{"compound": "hydroxylated α-cristobalite SiO₂(101) (single silanols, 4.9 OH/nm²)", "system": "band of the Hf-O stretch of OH bonded to Hf (mixed with the bend of OH bonded to Hf; the 2nd highest in wavenumber of 3 such; one mode per cell) at the reacting site before the step Hf-O-H* + ZrCl4 → Hf-O-ZrCl3* + HCl (earlier: HfCl4 binds at O-H and loses Cl as HCl, then H2O replaces the grafted group's Cl with OH, releasing HCl (three times)), 1.6 nm² cell", "method": "DFT-PBEsol", "remark": "not checked against measurements; less sure, as it couples to atoms that were held", "IR band intensity per simulation cell (electric field along the surface normal) [km/mol]": 1.4}
{"compound": "clean Si(001)-(2×1) surface", "system": "band of the Si-H stretch of SiH bonded to Ge and two Si (one mode per cell) at the reacting site after the step SiH2Cl2(g) → SiHCl2* + H* (at the two atoms of one dimer (bare Si and bare Ge)), 2.4 nm² cell", "method": "DFT-PBEsol", "remark": "not checked against measurements; the product may have lower forms", "IR band intensity per simulation cell (electric field along the surface normal) [km/mol]": 6.8}